tetragonal Zr2GeSiO8 [I-4], uniaxial ε_[110] = +2.4%, ε_⊥ = 0 | HSE06@PBE | calculated smallest direct gap: 5.968 eV